Simulation summary

marcasite-type OsP2 (space group Pnnm), -2% uniaxial strain along [100] by r2SCAN (remark: doubtful) -> mean electronic relative permittivity 16.34, long-wavelength refractive index (mean over directions) 4.042
α-germanium(IV) nitride by PET-MAD-S 1.6+D3(BJ) (machine-learned potential) -> volume 12 Å³ per atom